DFT results

## clean (100)-oriented TiN surface, reaction RuO4 → RuO3* + O* at a full inhibitor layer of benzaldehyde (bound by benzaldehyde → benzaldehyde*; 2.2 per nm²), less one molecule per cell,, 1.78 nm² cell
r2SCAN+rVV10 results
remark: not checked against measurements; from a constrained structure, not a true saddle; its electronic state is in doubt
transition-state level, with the zero of energy at the separated reactants: -7.09 eV
increase in TS energy caused by the inhibitor, relative to the uninhibited surface, each at its best site: -0.10 eV

## hydroxylated m-HfO₂(-111) (2.3 terminal OH/nm², 2.3 bridging OH/nm²), reaction MoO2Cl2 → MoO2Cl* + Cl* at a full inhibitor layer of (dimethylamino)trimethylsilane (bound by SiMe3(NMe2) + H* → SiC3H9* + C2H7N; 3.1 per nm²), 1.31 nm² cell
ωB97M-V//r2SCAN+rVV10 results
remark: not checked against measurements; in the adsorbed product the ligand only bridges to the surface
final-state energy with products adsorbed, relative to reactants at infinite separation: -0.92 eV

## methylated amorphous SiO2 (a model of SiOCH), with 2.8 Si-CH3 and 1.4 OH per nm², N2H4 adsorbed on a full inhibitor layer of acetic acid (bound by AcOH + OH* → C2H3O2* + H2O; 0.7 per nm²), 1.45 nm² cell, gas at 10 Pa
transition-state theory on optB88-vdW//r2SCAN+rVV10 results
remark: r2SCAN+rVV10 missed its lab check on layers' densities and losses; one patch of a glass that a learned potential made; the slab may have a lower form
base-10 logarithm of the equilibrium fractional coverage of the intact adsorbate at 250 °C, without reactions: -8.2

## clean Ru(0001) surface, reaction Ru(tmm)(CO)3 → Ru(tmm)(CO)2* + CO* (Ru(tmm)(CO)3 = tricarbonyl(trimethylenemethane)ruthenium) at a full inhibitor layer of CF3C2H4SH (bound by CF3C2H4SH → C3H4SF3* + ½ H2; 5.7 per nm²), less one molecule per cell,, 1.57 nm² cell
r2SCAN+rVV10 results
remark: not checked against measurements; the inhibitors move aside, over an unknown barrier; the reference layer relaxed to a lower form
final-state energy with products adsorbed, relative to reactants at infinite separation: -0.86 eV

## clean Cu(111) surface, inhibitor layer of isopropanol (bound by iPrOH → C3H7O* + ½ H2), 1.48 nm² cell
RPBE//r2SCAN+rVV10 results
remark: r2SCAN+rVV10 missed its lab check on layers' densities and losses
coverage at saturation, defined by site exhaustion or by further molecules gaining over 0.5 eV less than the first: 2.7 molecules per nm²

## bare W(110), reaction AlMe3 → AlMe2* + Me* (AlMe3 = trimethylaluminium) at a full inhibitor layer of aniline (bound by aniline → C6H6N* + ½ H2; 2.7 per nm²), less one molecule per cell,, 1.48 nm² cell, gas at 10 Pa
transition-state theory on r2SCAN+rVV10 results
remark: not checked against measurements; the product can fall back, so it assumes a further step that takes 1 s; with estimated vibrations
common logarithm of the net per-site reaction rate in s⁻¹ at 150 °C, competition from other reactions ignored: 3.0
common logarithm of the net per-site reaction rate in s⁻¹ at 250 °C, competition from other reactions ignored: 2.4
common logarithm of the net per-site reaction rate in s⁻¹ at 350 °C, competition from other reactions ignored: 2.0